Computed values

Formula, Symmetry, Case, Theory, Remark, Result
YInSc2Al2N6, "Cm, #8", -, DD-RSH-CAM, -, calculated electronic band gap 2.48 eV
ordered SrZn2Al0.5In0.5Si, "C2, #5", -, MACE-MPA-0 (machine-learned potential), -, formation energy per atom -0.30 eV/atom
Ti3NiPd2Ge3, "Amm2, #38", +3% [100] uniaxial strain, MACE-MPA-0 (machine-learned potential), -, ΔE vs. the undeformed cell 4.942 meV atom⁻¹; stress along the uniaxial loading direction (positive for tension) 3.592 GPa
ordered ZnSe0.5S0.25Te0.25, "I-42m, #121", -, r2SCAN+D4, -, average electronic part of the relative permittivity 6.577; orientationally averaged refractive index in the long-wavelength limit 2.565
Ti2Li, "I4/mmm, #139", constrained to the Ti2Ag lattice, HISS, without LO-TO splitting, top zone-centre optical mode 421 cm^-1
ordered Ca3Si0.5Ge0.5O, "Imm2, #44", -, vdW-DF3-opt1, -, average volume per atom 20.3 Å³ per atom
Sr2Li2CoO2S2, I4/mmm, -, MACE-MPA-0 (machine-learned potential), doubtful: it relaxed to a cell whose proportions differ from the given one's by over 8%, frequency of the lowest Γ-point optical mode (negative values denote imaginary frequencies) 77.72 cm^-1
TaRu3Ge2, "P4/mmm, #123", +0.8% [001] uniaxial strain, r²SCAN, without LO-TO splitting, top zone-centre optical mode 252 cm^-1
W4Si3Ge5, Imm2, at 10 GPa, BEEF-vdW, -, average volume per atom 14.1 Å³ per atom
V3Si2Ge4, "C2, #5", -, r2SCAN+rVV10, doubtful: it includes the strain energy of another functional's geometry, formation energy per atom -0.25 eV/atom
Pb6SeSTe4, "C2/m, #12", -, LDA, doubtful, reciprocal of the direction-averaged inverse hole effective mass 0.076 m0
Mg4Pt3AuGa2, "C2, #5", under biaxial strain of +1% in the (001) plane, HSE06, -, average volume per atom 18.0 Å³ per atom